According to r²SCAN on HSE06 geometries, a Li atom occupying a Zn lattice site adjacent to a F atom occupying an O lattice site in InGaZnO4 (IGZO) [P2/m, monoclinic] (Ga and Zn ordered in rows, charge +1, spin 1/2, on the O site with 3 In and 1 Zn at a mean 2.12 Å, about Cs symmetry, nucleus: Ga with 5 O at 1.85 to 2.09 Å, 1.97 Å from the atom with the most spin, mean of 2 alike) (remark: the isotropic part lacks core polarization; in a test radical the isotropic part was over 25% off the all-electron value) has an isotropic hf interaction constant a of ⁶⁹Ga of -61.5 MHz and a dipolar hyperfine coupling T(⁶⁹Ga) (A∥ = A_iso + 2T) of -1.18 MHz. According to PBEsol on HSE06 geometries, an interstitial H atom adjacent to a Fe atom occupying a Ga lattice site in wurtzite gallium nitride [P63mc, hexagonal] (charge 0, spin 2, about Cs symmetry, nucleus: Ga with 4 N at 1.94 to 1.96 Å, 2.93 Å from the atom with the most spin, mean of 2 alike) (remark: the isotropic part lacks core polarization) has an isotropic hf interaction constant a of ⁶⁹Ga of 10.9 MHz and a dipolar hyperfine coupling T(⁶⁹Ga) (A∥ = A_iso + 2T) of 1.09 MHz. At the HSE level, a Ga vacancy defect adjacent to a F atom occupying an O lattice site in beta-gallium oxide (charge +1, spin 3/2, on the Ga site with 4 O at a mean 1.84 Å and the O site with 3 Ga at a mean 1.91 Å, about Cs symmetry, nucleus: Ga with 6 O at 1.91 to 2.06 Å, 3.42 Å from the atom with the most spin, mean of 2 alike) (remark: the ground state is unsure; the isotropic part lacks core polarization) shows an isotropic hf interaction constant a of ⁶⁹Ga of -30.8 MHz and a dipolar hyperfine coupling T(⁶⁹Ga) (A∥ = A_iso + 2T) of 0.50 MHz. According to PBEsol on HSE06 geometries, a Ga vacancy defect in zincblende gallium arsenide [F-43m, cubic] (charge -1, spin 1, about C3v symmetry, nucleus: Ga with 4 As at 2.44 to 2.47 Å, 2.44 Å from the atom with the most spin, mean of 3 alike) (remark: probably depends on the cell's size; the isotropic part lacks core polarization) has an isotropic hf interaction constant a of ⁶⁹Ga of -7.17 MHz and a dipolar hyperfine coupling T(⁶⁹Ga) (A∥ = A_iso + 2T) of 1.00 MHz. At the PBEsol on HSE06 geometries level, the Ga self-interstitial in zincblende gallium phosphide [F-43m, cubic] (charge +2, spin 1/2, about Td symmetry, nucleus: Ga with 4 P at 2.41 Å and 6 Ga at 2.87 Å, part of the defect and with the most spin) (remark: the isotropic part lacks core polarization) shows an isotropic hf interaction constant a of ⁶⁹Ga of 3710 MHz and a dipolar hyperfine coupling T(⁶⁹Ga) (A∥ = A_iso + 2T) of 0.00 MHz. At the r²SCAN on HSE06 geometries level, a N atom occupying an O lattice site adjacent to a Ga atom occupying a Si lattice site in quartz (silica) [P3221, trigonal] (charge -1, spin 1/2, about C1 symmetry, nucleus: Ga with 3 O at 1.81 Å and 1 N at 1.87 Å, part of the defect, 1.87 Å from the atom with the most spin) (remark: the isotropic part lacks core polarization; in a test radical the isotropic part was over 25% off the all-electron value) shows an isotropic hf interaction constant a of ⁶⁹Ga of -140 MHz and a dipolar hyperfine coupling T(⁶⁹Ga) (A∥ = A_iso + 2T) of 4.25 MHz.